Relaxed structures from a DFT study of Ru(EtCp)2 adsorbed on bare Si0.5Ge0.5(100), with buckled dimers (p(2×2))

They can include metastable forms and reference structures, such as a clean host or a free molecule. Learned potentials proposed many of the starting structures, and made any amorphous part.

A slab (C14Ge28H34RuSi28), relaxed in r2SCAN+rVV10 with the first 32 atoms held:
105
Lattice="11.0667 0 0 0 11.0667 0 0 0 34" pbc="T T F"
H 3.598 0.842 5.015
H 9.121 0.841 5.006
H 4.704 1.916 5.021
H 10.257 1.954 5.036
H 0.807 3.582 5.037
H 6.372 3.599 5.017
H 1.93 4.685 5.029
H 7.483 4.721 5.046
H 9.133 6.326 5.044
H 3.584 6.371 5
H 4.724 7.489 5.036
H 10.237 7.505 5.044
H 0.831 9.102 5.049
H 6.342 9.119 5.042
H 1.928 10.234 5.017
H 7.467 10.225 5.018
Ge 2.767 0 5.959
Ge 8.3 0 5.959
Si 0 2.767 5.959
Ge 5.533 2.767 5.959
Ge 2.767 5.533 5.959
Si 8.3 5.533 5.959
Si 0 8.3 5.959
Si 5.533 8.3 5.959
Si 1.383 1.383 7.343
Ge 6.917 1.383 7.343
Si 4.15 4.15 7.343
Ge 9.683 4.15 7.343
Si 1.383 6.917 7.343
Si 6.917 6.917 7.343
Ge 4.15 9.683 7.343
Ge 9.683 9.683 7.343
Si 2.722 2.801 8.675
Si 0.049 5.513 8.686
Ge 5.552 5.516 8.727
Ge 2.751 8.294 8.741
Si 8.249 8.318 8.682
Si 5.533 11.06 8.719
Ge 11.057 0.044 8.777
Ge 8.349 2.72 8.786
Ge 4.099 1.385 10.017
Ge 9.66 6.901 9.955
Si 1.343 4.118 10.108
Si 6.952 4.123 10.068
Si 1.416 9.725 10.08
Ge 4.191 6.947 10.189
Ge 6.909 9.697 10.159
Si 9.694 1.378 10.269
Si 8.303 5.53 11.346
Ge 11.006 8.357 11.344
Si 2.722 0.044 11.439
Ge 5.581 2.722 11.412
Ge 2.769 5.478 11.507
Si 0.036 2.758 11.582
Si 5.584 8.307 11.62
Ge 8.277 11.064 11.708
Si 7.094 6.91 12.836
Si 4.17 9.803 12.824
Si 1.484 1.413 12.909
Ge 4.138 4.06 12.921
Ge 9.555 4.11 12.898
Ge 1.33 6.907 12.862
Si 9.676 9.542 12.944
Ge 6.79 1.434 13.122
Si 6.229 4.878 13.608
Si 10.293 6.224 13.662
Ge 2.168 8.942 13.835
Si 0.419 10.634 13.961
Si 4.705 0.646 14.155
Ge 3.056 2.508 14.48
Ge 7.815 3.27 14.541
Ge 8.706 7.861 14.456
H 5.747 7.525 15.016
H 2.737 0.135 15.346
H 3.378 6.196 15.314
Ru 3.867 9.774 15.403
C 5.293 8.137 15.781
C 0.586 10.545 15.895
H 6.736 9.835 15.969
H 8.895 11.039 16.014
H 0.365 9.48 16.059
C 2.008 10.934 16.194
C 5.82 9.364 16.291
C 3.361 6.502 16.366
H 1.347 7.296 16.359
C 4.114 7.785 16.51
H 1.449 5.568 16.718
C 10.84 0.312 16.808
H 3.925 5.725 16.9
C 1.931 6.533 16.881
C 9.368 0.158 16.985
C 1.968 0.849 17.157
C 4.928 9.826 17.303
H 8.952 1.095 17.364
C 3.871 8.852 17.417
C 0.614 1.098 17.545
H 2.822 1.428 17.481
H 9.37 9.121 17.552
C 9.03 10.08 17.949
H 5.037 10.716 17.903
H 1.892 6.752 17.95
H 3.026 8.932 18.082
H 7.953 10.006 18.11
H 0.304 1.819 18.291
H 9.51 10.242 18.915

The free adsorbate (C14H18Ru), relaxed in r2SCAN+rVV10:
33
C14H18Ru
Ru 0.783 0.751 -0.172
C 1.137 -0.778 1.345
C 1.543 -1.291 0.07
C 1.073 -2.543 -0.602
C -0.371 -2.92 -0.301
C 2.59 -0.44 -0.41
C 2.827 0.585 0.555
C 1.926 0.376 1.642
H 0.376 -1.198 1.984
H 1.211 -2.43 -1.681
H 1.732 -3.366 -0.297
H -0.523 -3.096 0.765
H -0.651 -3.833 -0.828
H -1.046 -2.12 -0.607
H 3.111 -0.563 -1.348
H 3.557 1.376 0.478
H 1.855 0.98 2.534
C -1.041 0.87 -1.366
C -1.248 1.573 -0.135
C -2.326 1.342 0.878
C -2.785 -0.105 0.996
C -0.295 2.64 -0.096
C 0.491 2.597 -1.287
C 0.03 1.498 -2.073
H -1.605 0.018 -1.713
H -1.972 1.699 1.849
H -3.185 1.973 0.617
H -1.95 -0.751 1.266
H -3.198 -0.471 0.054
H -3.562 -0.205 1.755
H -0.196 3.358 0.705
H 1.292 3.273 -1.546
H 0.418 1.199 -3.035
